- Ta3N5 (Cmcm): r²SCAN with spin–orbit coupling intrinsic conductivity normalised by the relaxation time τ at 900 K 0.00043 ×10¹⁸ per Ω m s
- Zr3Ni3Sb4 (I-43d), electrons: r²SCAN with spin–orbit coupling (remark: The undoped crystal's own electrons and holes change the coefficient by 10 μV/K or more up to 10¹⁹ per cm³ at 600 K and up to 10¹⁹ at 900 K, and the second set's often at heavier doping and lower temperature too. Those values hang on the gap, and on giving electrons and holes the same relaxation time. HSE06 gives these bands a gap of 0.55 eV) Seebeck coefficient S at T = 900 K and doping concentration 1e+18 cm⁻³ -171 μV/K, Seebeck coefficient S at T = 900 K and doping concentration 1e+19 cm⁻³ -219 μV/K, Seebeck coefficient S at T = 900 K and doping concentration 1e+20 cm⁻³ -220 μV/K, Seebeck coefficient S at T = 900 K and doping concentration 1e+21 cm⁻³ -97 μV/K
- cubic rubidium hexaiodoplatinate(IV) (Rb2PtI6) (Fm-3m): r²SCAN and r²SCAN+rVV10 (remark: has imaginary modes) low-frequency dielectric constant 8.6
- orthorhombic O3SrZn2 (Immm): r2SCAN electron Fröhlich parameter αe 1.68, polaronic binding energy of a conduction electron 97 meV, polaron mass for electrons 0.42 mₑ, Fröhlich α (holes) 3.92, E_bind of the hole polaron 232 meV, mean energy of the longitudinal polar phonons 56 meV
- Pd5ZnSe (P4/mmm): r2SCAN Pd phonon band center 134 cm^-1, Zn phonon band center 131 cm^-1, Se phonon band center 161 cm^-1
- orthorhombic magnesium tetraboride (MgB4) (Pnma): r2SCAN optical permittivity ε_opt 10.5, lattice contribution to the static dielectric constant 11.5, refractive index n 3.25, linear birefringence 0.568, sub-bandgap reflectance 0.280, electronic dipole polarizability 8.07 Å³ per formula unit
- orthorhombic Ca2O5W (Pnma): r2SCAN (remark: has imaginary modes; without LO-TO splitting) ω_max(Γ) 902 cm^-1
- tetragonal Bi2BrO4Pr (P4/mmm): r2SCAN root mean square atomic displacement (Br, ∥ c, 298 K) 0.133 Å, rms displacement of Br perpendicular to c at 298 K 0.129 Å
- orthorhombic yttrium orthocobaltite (YCoO3) (Pnma): r²SCAN+U low-frequency dielectric constant 15.7
- trigonal Ba2O2SeTeZn2 (P3m1): r2SCAN no 2.384, index of refraction for c-polarized light 2.095
- monoclinic MnSe3Zr (P2_1/m): r²SCAN+rVV10 and PBEsol+U low-frequency dielectric constant 39.8
- tetragonal CrF4Sr (I4/mcm): r²SCAN+U root-mean-square displacement of Sr along one axis at 298 K 0.088 Å, root-mean-square displacement of Cr along one axis at 298 K 0.096 Å, root-mean-square displacement of F along one axis at 298 K 0.122 Å